crystal & space group & case & method & remark & result \\
\hline
Ru4AlGe5 & Amm2 & - & LDA & doubtful: it includes the strain energy of another functional's geometry & mixing energy relative to Ru2Al3 and Ru2Ge3 in the I4/mmm structure -11.89 meV per atom \\
Sr2Sb2O2S3 & C2/m & N substitutional on S (N_S) (10-fold site), 1 out of 9 & r2SCAN & - & lattice parameter a 13.13 Å; cell parameter along the b axis 3.838 Å; lattice parameter c 9.476 Å; mean dopant-site bond length (CN = 10) 2.869 Å; relative change in volume per atom -3.193 % \\
Ba3Ag4Sn2 & C2/m & (001) facet, 9.3 Å thick film & LDA & doubtful: it includes the strain energy of another functional's geometry & surface energy σ 0.55 J/m2 \\
CaLa2SnN & P2/m & C substitutional on N (C_N), 1 out of 6 & r2SCAN & - & ΔE_sub 2.55 eV \\
Sc2Zr3N4 & P-3m1 & - & r²SCAN+D3(BJ)-ATM & - & heat of formation -1.92 eV per atom \\
InAl2B2As5 & Cm & - & r²SCAN+SOC & - & theoretical minimum vertical band gap 0.505 eV \\
BaOsFeO6 & P312 & (11-20) facet, 7.6 Å thick film & HSE12 & - & magnetic moment 0.52 μB/atom \\
Mg4Pt2Ag & R-3m & (0001) surface, 14.2 Å film & r²SCAN+SOC & - & vacuum work function 3.20 eV \\